Simulation summary

LaPdAuZn in R3m by r²SCAN -> interband ε2 (3 eV) 9.8, interband ε2 (5 eV) 5.7
Ca4SbAs2 in I-42d by r2SCAN+rVV10 -> interband ε2 (0.5 eV) 43, interband ε2 (0.75 eV) 13, interband ε2 (1 eV) 5.7, interband ε2 (1.25 eV) 4.9, interband ε2 (1.5 eV) 1.9, interband ε2 (2 eV) 0.30
NiRuP in P4/nmm by r²SCAN -> interband ε2 (3 eV) 14, interband ε2 (5 eV) 11
NdCuGa3 in I4mm by r²SCAN -> interband ε2 (3 eV) 17, interband ε2 (5 eV) 8.2
Sc4PSe3 in I4/mmm by r²SCAN -> interband ε2 (0.5 eV) 28, interband ε2 (0.75 eV) 32, interband ε2 (1 eV) 10, interband ε2 (1.25 eV) 4.3, interband ε2 (1.5 eV) 3.2, interband ε2 (2 eV) 2.3
Y4Mg5Ni2 in P2/m by r²SCAN -> interband ε2 (0.5 eV) 90, interband ε2 (0.75 eV) 59, interband ε2 (1 eV) 35, interband ε2 (1.25 eV) 22, interband ε2 (1.5 eV) 17, interband ε2 (2 eV) 12
Ca2AuGa in P21/m by r²SCAN -> interband ε2 (3 eV) 4.0, interband ε2 (5 eV) 4.9
RhPt3Sn4 in P2/m by r²SCAN -> interband ε2 (0.5 eV) 17, interband ε2 (0.75 eV) 11, interband ε2 (1 eV) 13, interband ε2 (1.25 eV) 21, interband ε2 (1.5 eV) 20, interband ε2 (2 eV) 9.1